a-HfO2 with an OH site density of 6.7 sites/nm², reaction [C2H5S2]* + HfCl4 → Cl* + [C2H5S2]HfCl3 at a full inhibitor layer of 1,2-ethanedithiol (bound by ethanedithiol + OH* → C2H5S2* + H2O; 3.3 per nm²), 1.19 nm² cell, gas at 10 Pa by transition-state theory on rev-vdW-DF2//r²SCAN+rVV10 (remark: not checked against measurements; an unconfirmed saddle; one patch of a glass that a learned potential made; the separated products may be too high; with estimated vibrations) → log10 of the net rate per site in s⁻¹ at 150 °C, ignoring competing reactions 3.8, log10 of the net rate per site in s⁻¹ at 250 °C, ignoring competing reactions 3.0, log10 of the net rate per site in s⁻¹ at 350 °C, ignoring competing reactions 2.4
TiN(111), with a full layer of O in the places of the next N, and H on one O in three, carrying the product of O-H* + CoCp(CO)2 → O-Co(CO)2* + CpH, H2 adsorbed, 0.93 nm² cell by optB88-vdW//r²SCAN+rVV10 (remark: not checked against measurements; includes a rearrangement of the surface; the precursor's own reaction is doubtful) → molecular adsorption energy, E(surface + molecule) − E(surface) − E(molecule) -0.23 eV